Calculated properties

CaHOF (R3m), +0.8% biaxial strain in the (0001) plane | SevenNet-l3i5 (machine-learned potential) | lowest Γ-point phonon frequency excluding acoustic modes (imaginary reported as negative): 221.0 cm-1
ZnHfN2 (I-42d, No. 122) | AM05 | lowest Γ-point phonon frequency excluding acoustic modes (imaginary reported as negative): 131.5 cm-1
ordered CdS0.25Se0.75 (R3m, No. 160), -1% biaxial strain in the (0001) plane | Stillinger-Weber (force field) | lowest Γ-point phonon frequency excluding acoustic modes (imaginary reported as negative): 51.73 cm-1
Ta2WRh (Fm-3m) | PET-OMat-S (machine-learned potential) | lowest Γ-point phonon frequency excluding acoustic modes (imaginary reported as negative): 143.8 cm-1
ZnLa3O (Pm-3m, No. 221) | DFT-r2SCAN | lowest Γ-point phonon frequency excluding acoustic modes (imaginary reported as negative): 54.08 cm-1
ZrSnTe4 (P3m1, No. 156) | r2SCAN+D3(BJ) | lowest Γ-point phonon frequency excluding acoustic modes (imaginary reported as negative): 16.92 cm-1
Zr8Ni3Ge (P422, No. 89), on the lattice of Zr8Si3Ge | DFT-r2SCAN | lowest Γ-point phonon frequency excluding acoustic modes (imaginary reported as negative): 61.55 cm-1
Hf2PbSiO8 (Cmm2, No. 35) | DFT-PBEsol | lowest Γ-point phonon frequency excluding acoustic modes (imaginary reported as negative): 65.41 cm-1